First-principles data

1. a free-standing (111) film of 5 cation layers cut from rhombohedral (R3) HfO2, indexed on a 5.1 × 5.1 × 5.1 Å cell, bare, faces named by its polarization as cut: r2SCAN+rVV10 (remark: not checked against measurements; the film left that phase as it relaxed, and what it became depends on the search; the k-mesh can miss a band edge) IP of the P+ surface 5.02 eV, ionisation energy at the polarisation's negative face 7.29 eV, P+ surface electron affinity 2.14 eV, Eea (negatively polarised face) 4.40 eV, calculated Eg (counting any surface states) 2.9 eV
2. free-standing (011) slab of polar orthorhombic (Pca21) Hf0.5Zr0.5O2 with 8 cation layers, polar c axis, alternating Hf/Zr planes, Cl⁻ and H⁺ added to the positive and negative faces respectively, 1 of each per 37 Å² surface cell: HSE06 on r2SCAN+rVV10 geometries (remark: this method missed its lab check; sensitive to the arrangement of H; the k-mesh can miss a band edge) ionisation energy I from bulk Ev at the surface with positive bound charge 9.62 eV, E_vac − E_VBM(bulk) at the negative polar surface 6.79 eV
3. free-standing (011) slab of monoclinic (P21/c) ZrO2 with 8 cation layers, bare 1×2 slab: one-shot HSE06 on r2SCAN+rVV10 orbitals and geometries (remark: this method missed its lab check; the k-mesh can miss a band edge) bulk-referenced ionization potential (average of the two surfaces) 7.02 eV